Computed values

We ran r2SCAN+rVV10 on wurtzite AlN with B on 4.17% of the cation sites (stress-free, one quasi-random Al46B2N48 cell) (remark: not checked against measurements) and found that its lattice constant a is 3.082 Å and its lattice constant c is 4.940 Å.

When an N atom (in C9H24HfN3; bonded to 2 C and Hf, and to Hf of the surface; one of 2 alike) of the adsorbed product of the step Hf(NEtMe)4 → Hf(NEtMe)3* + NEtMe* on clean m-HfO2(-111) (coverage 0.76 per nm²) is calculated with r2SCAN ΔSCF on r2SCAN+rVV10 geometries (remark: not checked against measurements; the product may have lower forms), the core-level N 1s binding-energy shift (relative to N bonded to 2 C and Hf in gaseous Hf(NEtMe)4) is 0.52 eV, the initial-state part of the N 1s shift (relative to N bonded to 2 C and Hf in gaseous Hf(NEtMe)4) is 1.46 eV and the final-state (screening) part of the N 1s shift (relative to N bonded to 2 C and Hf in gaseous Hf(NEtMe)4) is -0.94 eV.